Calculated properties

crystal; space group; theory; remark; result
Zr4GaC3; P63/mmc; DFT (r2SCAN); -; "mean Bader charge on zirconium atoms 1.84 e; mean Bader charge on gallium atoms -1.10 e; mean Bader charge on carbon atoms -2.09 e"
Ba₈PdBi₅; #82; r²SCAN+rVV10; -; "Ba 5d PDOS at E_F (states/eV/Ba atom) 0.29; Pd 4d PDOS at E_F (states/eV/Pd atom) 0.11; Bi 6s PDOS at E_F (states/eV/Bi atom) 0.006; Bi 6p PDOS at E_F (states/eV/Bi atom) 1.53"
Gd₃Al₄AmO₁₂; #6; DFT (r2SCAN); -; "Al–O nearest-neighbor distance 1.89 Å; Gd–O nearest-neighbor distance 2.31 Å; Am–O nearest-neighbor distance 2.35 Å"
Sc₃MgN; #8; DFT (r2SCAN); -; "number of electrons in occupied 3d states per Sc atom 1.8; occupied Sc 3d band center relative to the Fermi level -1.57 eV; number of electrons in occupied 2p states per N atom 4.2; occupied N 2p band center relative to the Fermi level -4.29 eV"
LaYMg2Au4; R-3m; DFT (r2SCAN); metallic, and in good metals electrons carry most of the heat; "Pugh's ratio B/G 3.26; speed of sound (longitudinal) 3.33 km s⁻¹; v_t 1.55 km s⁻¹; mean acoustic wave velocity 1.75 km s⁻¹; θ_Debye 186 K; lower limit of lattice thermal conductivity 0.46 W/m·K"
BiMg30VO32; P4/mmm; r²SCAN+U; -; "number of electrons in occupied 2p states per O atom 5.5; occupied O 2p band center relative to the valence band maximum -6.84 eV"
Ca₅Si₃F; #140; DFT (r2SCAN); metallic, and in good metals electrons carry most of the heat; "Pugh's ratio B/G 1.36; speed of sound (longitudinal) 6.43 km s⁻¹; v_t 3.92 km s⁻¹; mean acoustic wave velocity 4.33 km s⁻¹; θ_Debye 448 K; lower limit of lattice thermal conductivity 0.96 W/m·K"
SrLaPdPt; #38; DFT (r2SCAN); -; "electric field gradient V_zz at Sr -1.49 ×10²¹ V/m²; EFG asymmetry parameter η at the Sr site 0.89; size of the Sr NMR quadrupolar coupling C_Q 11.0 MHz; highest Sr NQR frequency 1.70 MHz; electric field gradient V_zz at La 5.99 ×10²¹ V/m²; EFG asymmetry parameter η at the La site 0.39"
NbMnAs; Pnma; DFT (r2SCAN); -; "Mn–As nearest-neighbor distance 2.44 Å; Nb–As nearest-neighbor distance 2.65 Å"
Li2CuF4; P4122; r²SCAN+U; -; "maximum spin moment within an atomic sphere 0.80 Bohr magnetons; relative energy of the lowest-lying non-altermagnetic spin structure (lowest altermagnet taken as zero) -1.1 meV per magnetic atom"
FeRh₄Pt₅; #47; DFT (r2SCAN); -; "Fe 3d PDOS at E_F (states/eV/Fe atom) 0.77; Rh 4d PDOS at E_F (states/eV/Rh atom) 1.88; Pt 5d PDOS at E_F (states/eV/Pt atom) 0.99"
Ta2NiS6; C2/m; r²SCAN+rVV10; -; "rigidity modulus 26.8 GPa; elastic modulus 67.7 GPa; Poisson coefficient 0.26; crystal density 5.94 g/cm^3; bulk modulus 32.9 GPa; universal elastic anisotropy (A_U) 5.6"
TiNb₄Mn₅; #123; DFT (r2SCAN); -; "small-sphere absorption in water over the 400–700 nm range 6.9 μm²/μm³; small-sphere absorption in water over the 700–1350 nm range 2.5 μm²/μm³"
K₂NaPO₄; #82; DFT (r2SCAN); -; energy offset between the first and second valence bands 0.00 eV
L12 CoNi₃; -; DFT (r2SCAN); -; "colour parameter L* 86; a* value 0.00; b* coordinate in CIELAB colour space 0.00; CIELAB chroma C* 1"
HoNiGa; #62; DFT (r2SCAN); -; DOS at the Fermi level 0.56 per eV per atom
Cs₂PBr₅; #107; r²SCAN+rVV10; -; "electron DOS effective mass 1.9 m0; effective conduction band density of states (300 K) 6.4e+19 cm^-3; energy offset of the second conduction band from the first 0.74 eV; valence-band hole effective mass 1.9 m0; m_h* (DOS) 4.7 m0; effective density of states at the valence band edge at room temperature 2.6e+20 cm^-3"
CsCuCl₆; #2; r²SCAN+rVV10; -; "hole effective mass at 6° from the b axis 2.1 m0; m*_h (14° off [101̄]) 3.8 m0; hole effective mass m_h* at 23° from the (100) normal 21 m0"
Sc₃PtZn₃Si₂; #189; DFT (r2SCAN); -; "DOS at E_F with SOC 0.38 per eV per atom; cohesive energy per atom with spin-orbit coupling (SOC) 4.24 eV per atom"
ZnCr2Se2S2; F-43m; DFT (r2SCAN); -; "maximum spin moment within an atomic sphere 2.77 Bohr magnetons; relative energy of the lowest-lying non-altermagnetic spin structure (lowest altermagnet taken as zero) -37 meV per magnetic atom"
ZrIrB₄; #55; DFT (r2SCAN); -; "unscreened free-carrier plasma energy ħω_p 3.24 eV; lowest unscreened intraband plasma energy over electric-field directions 3.10 eV; lowest-energy plasmon 22.35 eV; solar-weighted absorptance of an optically thick sample 44 %; fraction of daylight transmitted by a 10-nm-thick film 28 %; width of the hyperbolic region 0.00 eV"
Ba₄Pt₃O₉; #1; DFT (r2SCAN); -; electron effective mass 5.00 m0
Tl2ZnI4; P21; r²SCAN+rVV10; -; "Zn–I nearest-neighbor distance 2.61 Å; Tl–I nearest-neighbor distance 3.46 Å"
Y6Ru5Pt; Immm; DFT (r2SCAN); -; "colour parameter L* 72; a* value 5; b* coordinate in CIELAB colour space 9; CIELAB chroma C* 10"